We ran DFT (r2SCAN) on ScSbO4 in #109 and found that its energy offset between the first and second valence bands is 0.35 eV. When magnesium phosphide (Mg3P2) in #206 is calculated with DFT (r2SCAN), the energy offset between the first and second valence bands is 0.00 eV. When PdCs2Br3F in #38 is calculated with r²SCAN+rVV10, the energy offset between the first and second valence bands is 0.09 eV. When ZnBa2AsN in #11 is calculated with r²SCAN+rVV10, the energy offset between the first and second valence bands is 0.49 eV. When Li5S2Cl in P21/c is calculated with DFT (r2SCAN), the energy offset between the first and second valence bands is 0.05 eV. We ran DFT (r2SCAN) on K3ScIn2O6 in C2/m and found that its energy offset between the first and second valence bands is 0.01 eV. When PdCaP2O7 in #74 is calculated with DFT (r2SCAN), the energy offset between the first and second valence bands is 1.13 eV. When RbAuO in I4/mmm is calculated with DFT (r2SCAN), the energy offset between the first and second valence bands is 0.66 eV. We ran DFT (r2SCAN) on Li4P2O7 in C2/c and found that its energy offset between the first and second valence bands is 0.00 eV. When beta-zinc tetraborate is calculated with DFT (r2SCAN), the energy offset between the first and second valence bands is 0.17 eV. We ran r²SCAN+rVV10 on YNd2K3Se6 in #12 and found that its energy offset between the first and second valence bands is 0.00 eV. We ran r²SCAN+rVV10 on Sn3Ag2Se4 in #12 and found that its energy offset between the first and second valence bands is 0.46 eV. We ran r²SCAN+rVV10 on C16H20N8O8Zn in #2 and found that its energy offset between the first and second valence bands is 0.08 eV. When La2CoGaO6 in R-3 is calculated with r²SCAN+U, the energy offset between the first and second valence bands is 0.08 eV. When CrInO4Cl in #12 is calculated with DFT (r2SCAN), the energy offset between the first and second valence bands is 0.03 eV. We ran r²SCAN+rVV10 on CaLaCuSe3 in Cmcm and found that its energy offset between the first and second valence bands is 0.00 eV. We ran r²SCAN+rVV10 on YH2Br in #166 and found that its energy offset between the first and second valence bands is 1.63 eV. When YCsSe3O8 in #2 is calculated with DFT (r2SCAN), the energy offset between the first and second valence bands is 0.02 eV. When C4H4O4N2 in #14 is calculated with r²SCAN+rVV10, the energy offset between the first and second valence bands is 0.00 eV. We ran r²SCAN+rVV10 on AgFr2AsBr6 in #225 and found that its energy offset between the first and second valence bands is 0.75 eV. We ran r²SCAN+rVV10 on SrYAuTe3 in Cmcm and found that its energy offset between the first and second valence bands is 0.05 eV. We ran r²SCAN+rVV10 on SnMgAg2Se4 in #82 and found that its energy offset between the first and second valence bands is 0.10 eV. We ran DFT (r2SCAN) on SmPm4N5 in #79 and found that its energy offset between the first and second valence bands is 0.00 eV. We ran r²SCAN+rVV10 on bismuth chloride (BiCl3) in #162 and found that its energy offset between the first and second valence bands is 0.05 eV. We ran DFT (r2SCAN) on YLaNa2O4 in #10 and found that its energy offset between the first and second valence bands is 0.00 eV. When Zn2Ca2As3 in #12 is calculated with DFT (r2SCAN), the energy offset between the first and second valence bands is 0.33 eV. We ran r²SCAN+rVV10 on CsRbSnS3 in C2/m and found that its energy offset between the first and second valence bands is 0.00 eV. When BaBiAlSe4 in P21/m is calculated with r²SCAN+rVV10, the energy offset between the first and second valence bands is 0.10 eV. When MgCa4Te5 in #166 is calculated with r²SCAN+rVV10, the energy offset between the first and second valence bands is 0.00 eV. We ran r²SCAN+rVV10 on PbBOF3 in #14 and found that its energy offset between the first and second valence bands is 0.00 eV. We ran DFT (r2SCAN) on Ba3SnO5 in I4/mcm and found that its energy offset between the first and second valence bands is 0.00 eV. When InHoSrCl6 in #163 is calculated with r²SCAN+rVV10, the energy offset between the first and second valence bands is 0.33 eV.